{"compound": "Ir(111), with a quarter layer of O in fcc hollows (2×2)", "system": "Cl atom (bonded to Ta, and to Ir of the surface; one of 2 alike) of intact adsorbed TaCl5, coverage 0.98 per nm²", "method": "RPBE ΔSCF on r2SCAN+rVV10 geometries", "remark": "its lab check passed, but had no case like this; at best metastable, as a reacted form is lower; a bond of the surface opens", "core-level Cl 2p3/2 binding energy (from the Fermi level, calibrated to one measured line) [eV]": 197.96}
{"compound": "bare (110)-oriented molybdenum surface", "system": "Cl atom (bonded to 3 Mo of the surface; one of 2 alike) of the adsorbed product of the step SiH2Cl* → SiH2* + Cl* (earlier: SiH2Cl2 dissociates at its bond to Cl), coverage 0.89 per nm²", "method": "RPBE ΔSCF on r2SCAN+rVV10 geometries", "remark": "its lab check passed, but had no case like this; the product may have lower forms", "core-level Cl 2p3/2 binding energy (from the Fermi level, calibrated to one measured line) [eV]": 199.39}
{"compound": "bare (0001)-oriented ruthenium surface", "system": "Cl atom (in Cl3W; bonded to W, and to Ru of the surface) of the adsorbed product of the step WCl4* → WCl3* + Cl* (earlier: WCl5 dissociates at its bond to Cl), coverage 0.99 per nm²", "method": "PBEsol ΔSCF on r2SCAN+rVV10 geometries", "remark": "its lab check passed, but had no case like this; the product may have lower forms", "core-level Cl 2p3/2 binding energy (from the Fermi level, calibrated to one measured line) [eV]": 199.02}
{"compound": "clean Cu₂O(111)", "system": "Cl atom (in Cl3Hf; bonded to Hf) of the adsorbed product of the step HfCl4 → HfCl3* + Cl*, coverage 0.81 per nm²", "method": "PBEsol ΔSCF on r2SCAN+rVV10 geometries", "remark": "its lab check passed, but had no case like this; another termination may be more stable; the surface is metastable, as it has a lower form; the product may have lower forms; less sure, as electrons probably drifted into a level that the hole pulls down", "core-level Cl 2p3/2 binding energy (from the vacuum level of the adsorbate-free surface, calibrated to one measured line) [eV]": 203.55}
{"compound": "α-cristobalite SiO₂ (101) with silanol number αOH = 4.9 nm⁻² (single silanols)", "system": "Cl atom (in Cl4Si2; bonded to Si; one of 4 alike) of the adsorbed product of the step O-Si(SiCl3)Cl2* + H → O-Si(SiCl3)Cl* + HCl (earlier: Si2Cl6 binds at O-H and loses Cl as HCl; SiCl3 = trichlorosilyl), coverage 0.61 per nm²", "method": "HSE06 ΔSCF on r2SCAN+rVV10 geometries", "remark": "its lab check passed, but had no case like this; the product may have lower forms", "core-level Cl 2p3/2 binding energy (from the vacuum level of the adsorbate-free surface, calibrated to one measured line) [eV]": 205.80}
{"compound": "bare (111)-oriented copper surface", "system": "Cl atom (in Cl5Si2; bonded to Si; Cl-Si 2.12 Å; one of 3 alike) of reacted Si2Cl6 (split into Cl5Si2 (on Cu) and Cl (on Cu)), coverage 1.14 per nm²", "method": "RPBE ΔSCF on r2SCAN+rVV10 geometries", "remark": "its lab check passed, but had no case like this; other products may be lower", "core-level Cl 2p3/2 binding energy (from the Fermi level, calibrated to one measured line) [eV]": 198.92}
{"compound": "amorphous Al2O3 with 7.2 OH per nm²", "system": "Cl atom (bonded to Sn; Cl-Sn 2.39 Å; one of 2 alike) of intact adsorbed SnCl4, coverage 0.90 per nm²", "method": "HSE06 ΔSCF on r2SCAN+rVV10 geometries", "remark": "its lab check passed, but had no case like this; one small patch, and a learned potential made the glass; the surface is metastable, as it has a lower form", "core-level Cl 2p3/2 binding energy (from the vacuum level of the adsorbate-free surface, calibrated to one measured line) [eV]": 203.88}
{"compound": "bare (001) surface of C54-TiSi₂", "system": "Cl atom (bonded to Ti of the surface) of reacted TaCl5 (split into Cl4Ta (on Si and Ti) and Cl (on Ti)), coverage 0.64 per nm²", "method": "PBEsol ΔSCF on r2SCAN+rVV10 geometries", "remark": "its lab check passed, but had no case like this; the thin slab distorts; the surface is metastable, as it has a lower form; other products may be lower", "core-level Cl 2p3/2 binding energy (from the Fermi level, calibrated to one measured line) [eV]": 198.13}
{"compound": "gaseous hafnium tetrachloride (HfCl4)", "system": "Cl atom (bonded to Hf; one of 4 alike), isolated molecule", "method": "r2SCAN ΔSCF on r2SCAN+rVV10 geometries", "remark": "its lab check passed, but lacked some of these elements", "core-level Cl 2p3/2 binding energy (from the vacuum level, calibrated to one measured line) [eV]": 206.13, "core-level Cl 2p3/2 binding-energy shift (relative to Cl bonded to H in gaseous HCl) [eV]": -1.26, "initial-state part of the Cl 2p3/2 shift (relative to Cl bonded to H in gaseous HCl) [eV]": 0.16, "final-state (screening) part of the Cl 2p3/2 shift (relative to Cl bonded to H in gaseous HCl) [eV]": -1.42}
{"compound": "clean NiSi(010) (Pnma setting, b the shortest axis)", "system": "Cl atom (in Cl2HSi; bonded to Si, and to Ni of the surface) of reacted SiHCl3 (split into Cl2HSi (on Ni and Si) and Cl (on Si)), coverage 0.89 per nm²", "method": "r2SCAN ΔSCF on r2SCAN+rVV10 geometries", "remark": "its lab check passed, but had no case like this; the thin slab distorts; the surface is metastable, as it has a lower form; other products may be lower", "core-level Cl 2p3/2 binding energy (from the Fermi level, calibrated to one measured line) [eV]": 199.59}
{"compound": "amorphous InGaZnO4 with 6.9 OH per nm²", "system": "Cl atom (bonded to Ti, and to In of the surface) of intact adsorbed TiCl4, coverage 0.86 per nm²", "method": "PBEsol ΔSCF on r2SCAN+rVV10 geometries", "remark": "its lab check passed, but had no case like this; one small patch, and a learned potential made the glass; the surface is metastable, as it has a lower form; a bond of the surface opens", "core-level Cl 2p3/2 binding energy (from the vacuum level of the adsorbate-free surface, calibrated to one measured line) [eV]": 203.86}
{"compound": "Si(111) surface with each outermost Si atom capped by one H atom", "system": "Cl atom (in Cl2HMoO2; bonded to Mo; one of 2 alike) of reacted MoO2Cl2 (split into Cl2MoO (on H and Si) and O (on Si)), coverage 0.87 per nm²", "method": "PBEsol ΔSCF on r2SCAN+rVV10 geometries", "remark": "its lab check passed, but had no case like this; other products may be lower", "core-level Cl 2p3/2 binding energy (from the vacuum level of the adsorbate-free surface, calibrated to one measured line) [eV]": 202.35}
{"compound": "clean m-ZrO₂(1̄11)", "system": "Cl atom (bonded to 2 Zr of the surface) of reacted AlCl3 (split into AlCl2 (on O and Zr) and Cl (on Zr)), coverage 0.75 per nm²", "method": "HSE06 ΔSCF on r2SCAN+rVV10 geometries", "remark": "its lab check passed, but had no case like this; other products may be lower", "core-level Cl 2p3/2 binding energy (from the vacuum level of the adsorbate-free surface, calibrated to one measured line) [eV]": 203.29}
{"compound": "(111)-oriented CoSi₂ with a bare surface ending in the atomic planes Si, Co, Si", "system": "Cl atom (bonded to Zr; one of 2 alike) of intact adsorbed ZrCl4, coverage 0.91 per nm²", "method": "PBEsol ΔSCF on r2SCAN+rVV10 geometries", "remark": "its lab check passed, but had no case like this; at best metastable, as a reacted form is lower", "core-level Cl 2p3/2 binding energy (from the Fermi level, calibrated to one measured line) [eV]": 198.17}
{"compound": "clean TiN(100)", "system": "Cl atom (bonded to Ti of the surface) of reacted HCl (split into Cl (on Ti) and H (on Ti)), coverage 0.86 per nm²", "method": "r2SCAN ΔSCF on r2SCAN+rVV10 geometries", "remark": "its lab check passed, but had no case like this; other products may be lower", "core-level Cl 2p3/2 binding energy (from the Fermi level, calibrated to one measured line) [eV]": 198.04}
{"compound": "OH-terminated m-HfO₂(1̄11) (terminal OH: 2.3 nm⁻², bridging OH: 2.3 nm⁻²)", "system": "Cl atom (bonded to Mo, and to Hf of the surface; Cl-Mo 2.46 Å, Cl-surface Hf 2.72 Å) of intact adsorbed MoOCl4, coverage 0.76 per nm²", "method": "HSE06 ΔSCF on r2SCAN+rVV10 geometries", "remark": "its lab check passed, but had no case like this; partly dissociated, with a bond stretched by over 18%; a bond of the surface opens", "core-level Cl 2p3/2 binding energy (from the vacuum level of the adsorbate-free surface, calibrated to one measured line) [eV]": 203.85}
{"compound": "clean RuAl(110)", "system": "Cl atom (bonded to Mo, and to Ru of the surface) of intact adsorbed MoO2Cl2, coverage 1.00 per nm²", "method": "RPBE ΔSCF on r2SCAN+rVV10 geometries", "remark": "its lab check passed, but had no case like this; partly dissociated, with a bond stretched by over 18%; at best metastable, as a reacted form is lower", "core-level Cl 2p3/2 binding energy (from the Fermi level, calibrated to one measured line) [eV]": 198.95}
{"compound": "bare Rh(111)", "system": "Cl atom (bonded to 3 Rh of the surface) of the adsorbed product of the step HfCl4 → HfCl3* + Cl*, coverage 1.01 per nm²", "method": "r2SCAN ΔSCF on r2SCAN+rVV10 geometries", "remark": "its lab check passed, but had no case like this; the product may have lower forms", "core-level Cl 2p3/2 binding energy (from the Fermi level, calibrated to one measured line) [eV]": 198.54}
{"compound": "bare W(110)", "system": "Cl atom (bonded to 3 W of the surface; one of 2 alike) of reacted BCl3 (split into BCl (on W) and 2 × Cl (on W)), coverage 0.88 per nm²", "method": "RPBE ΔSCF on r2SCAN+rVV10 geometries", "remark": "its lab check passed, but had no case like this; other products may be lower", "core-level Cl 2p3/2 binding energy (from the Fermi level, calibrated to one measured line) [eV]": 199.61}
{"compound": "NH₂/H-terminated AlN(101̄0) (one NH₂ on each top-layer Al, one H on each top-layer N)", "system": "Cl atom (in CH3AlCl; bonded to Al; accepting 3 H bonds from N) of the adsorbed product of the step N-H* + AlMe2Cl → N-AlMeCl* + CH4, coverage 1.08 per nm²", "method": "r2SCAN ΔSCF on r2SCAN+rVV10 geometries", "remark": "its lab check passed, but had no case like this; the product may have lower forms", "core-level Cl 2p3/2 binding energy (from the vacuum level of the adsorbate-free surface, calibrated to one measured line) [eV]": 203.27}
{"compound": "gaseous dichlorosilane (SiH2Cl2)", "system": "Cl atom (bonded to Si; one of 2 alike), isolated molecule", "method": "RPBE ΔSCF on r2SCAN+rVV10 geometries", "core-level Cl 2p3/2 binding energy (from the vacuum level, calibrated to one measured line) [eV]": 206.38, "core-level Cl 2p3/2 binding-energy shift (relative to Cl bonded to H in gaseous HCl) [eV]": -1.01}